Simulation summary

Formula  Symmetry  System  Theory  Remark  Result
Ti<sub>2</sub>IrGe<sub>5</sub>  C222  -  DFT (PBEsol)  -  density of states within about 0.2 eV of the Fermi level 0.508 states/eV per atom; shear modulus (Hill average) 58.53 GPa; Young's modulus (Hill average) 154.3 GPa; Poisson's ratio (Hill average) 0.318; longitudinal speed of sound in a polycrystal 4.972 km/s; transverse speed of sound in a polycrystal 2.567 km/s
HfZrSe<sub>3</sub>Te  P3m1  -  DFT (PBEsol)  -  density of states within about 0.2 eV of the Fermi level 0.199 states/eV per atom
CdPbBi2  I-42d  -  r2SCAN+SOC  -  density of states within about 0.2 eV of the Fermi level 0.193 states/eV per atom
La2AgNiSb2  P-6m2  -  DFT-LDA  -  density of states within about 0.2 eV of the Fermi level 0.913 states/eV per atom
PtRh<sub>2</sub>Ga  Cmmm  -  DFT-LDA  -  density of states within about 0.2 eV of the Fermi level 0.787 states/eV per atom; mean Fermi velocity 4.612 10⁵ m/s
MgRuSn  Pmmm  keeping the MgRuGa lattice  r2SCAN+SOC  -  density of states within about 0.2 eV of the Fermi level 0.367 states/eV per atom
NiAg<sub>4</sub>Al<sub>5</sub>  P4/mmm  -  DFT (PBEsol)  -  density of states within about 0.2 eV of the Fermi level 0.322 states/eV per atom
BaCaRh<sub>2</sub>Ge<sub>2</sub>  P4mm  -  HSE06 hybrid DFT  -  density of states within about 0.2 eV of the Fermi level 0.391 states/eV per atom
YZrCu<sub>2</sub>  Amm2  keeping the YZrPd<sub>2</sub> lattice  HSE06 hybrid DFT  -  density of states within about 0.2 eV of the Fermi level 0.703 states/eV per atom; mean Fermi velocity 2.748 10⁵ m/s
TaNi<sub>6</sub>Tl  P4/mmm  -  BEEF-vdW  -  density of states within about 0.2 eV of the Fermi level 0.199 states/eV per atom
GeNb3C3Sn  Pmm2  -  DFT-LDA  -  density of states within about 0.2 eV of the Fermi level 0.509 states/eV per atom
Ti<sub>2</sub>MoGa<sub>2</sub>  C2/m  -  DFT (PBEsol)  -  density of states within about 0.2 eV of the Fermi level 0.596 states/eV per atom; shear modulus (Hill average) 60.20 GPa; Young's modulus (Hill average) 158.4 GPa; Drude plasma energy (mean over directions) 3.137 eV; resistivity times mean free path, ρλ (mean over directions) 16.63 10⁻¹⁶ Ω m²; Poisson's ratio (Hill average) 0.315
W<sub>2</sub>MoC<sub>3</sub>  Cm  -  r2SCAN+SOC  -  density of states within about 0.2 eV of the Fermi level 0.163 states/eV per atom
CuGeTe  Pmn2<sub>1</sub>  -  HISS+SOC  -  density of states within about 0.2 eV of the Fermi level 0.347 states/eV per atom
NbZnI<sub>4</sub>  C2/m  keeping the NbCdI<sub>4</sub> lattice  rev-vdW-DF2  -  density of states within about 0.2 eV of the Fermi level 0.757 states/eV per atom
AgMgBi  F-43m  external pressure of 3 GPa  HSE03  -  density of states within about 0.2 eV of the Fermi level 0.171 states/eV per atom; mean Fermi velocity 8.674 10⁵ m/s
In<sub>2</sub>N  R-3m  -  HSEsol  -  density of states within about 0.2 eV of the Fermi level 0.221 states/eV per atom
Ca<sub>2</sub>Cu<sub>3</sub>Ga  Cm  -  HSE06 hybrid DFT  -  density of states within about 0.2 eV of the Fermi level 0.430 states/eV per atom
W<sub>2</sub>AuPd<sub>3</sub>  Pmm2  ε_[001] = +0.8%, uniaxial  MS-PBEl  -  density of states within about 0.2 eV of the Fermi level 0.500 states/eV per atom; energy relative to the unstrained cell 1.036 meV/atom; uniaxial stress, positive in tension 2.718 GPa
Cu<sub>3</sub>Sn<sub>2</sub>  C2/m  -  WC  -  density of states within about 0.2 eV of the Fermi level 0.298 states/eV per atom
TaAgNiCu  I-4m2  on the lattice of TaRhNiCu  r2SCAN meta-GGA  -  density of states within about 0.2 eV of the Fermi level 0.676 states/eV per atom; mean Fermi velocity 2.518 10⁵ m/s; spin polarisation near the Fermi level -17.46 %; largest spin moment on one atom 0.277 μB; Drude plasma energy (mean over directions) 3.399 eV; Drude plasma energy (in the basal plane) 3.723 eV
TaAu2  I4/mmm  -  TM  -  density of states within about 0.2 eV of the Fermi level 0.686 states/eV per atom; mean Fermi velocity 3.830 10⁵ m/s
CaAgGe  P6<sub>3</sub>/mmc  -  vdW-DF-cx  doubtful  density of states within about 0.2 eV of the Fermi level 0.519 states/eV per atom
Al2GaInN3As  #6  -  WC  -  density of states within about 0.2 eV of the Fermi level 0.127 states/eV per atom
TiReS<sub>3</sub>Se  P3m1  -  r2SCAN+D3(BJ)+SOC  -  density of states within about 0.2 eV of the Fermi level 0.523 states/eV per atom; largest spin moment on one atom 0.512 μB; largest orbital moment on one atom, in size 0.154 μB
NbPd<sub>2</sub>Al  P4/mmm  -  HSE06 hybrid DFT  -  density of states within about 0.2 eV of the Fermi level 0.485 states/eV per atom; mean Fermi velocity 5.627 10⁵ m/s; shear modulus (Hill average) 73.02 GPa; Young's modulus (Hill average) 194.1 GPa; elastic constant C11 273.3 GPa; elastic constant C12 121.0 GPa
MgSrCu2  P63/mmc  on the lattice of MgLaCu2  r2SCAN meta-GGA  -  density of states within about 0.2 eV of the Fermi level 0.444 states/eV per atom
Mg2Sc6O  Fm-3m  -  DFT-LDA  -  density of states within about 0.2 eV of the Fermi level 1.058 states/eV per atom
NbTaMo<sub>4</sub>  Cmmm  -  HISS  -  density of states within about 0.2 eV of the Fermi level 0.330 states/eV per atom
Ti<sub>2</sub>SiMoC<sub>4</sub>  P3m1  -  LAK  -  density of states within about 0.2 eV of the Fermi level 0.263 states/eV per atom
Li<sub>5</sub>AgCu<sub>4</sub>  Cmmm  ε_[100] = -0.75%, uniaxial  r2SCAN+rVV10  -  density of states within about 0.2 eV of the Fermi level 0.294 states/eV per atom
Ti5Ir  Cmmm  -  r2SCAN meta-GGA  -  density of states within about 0.2 eV of the Fermi level 1.222 states/eV per atom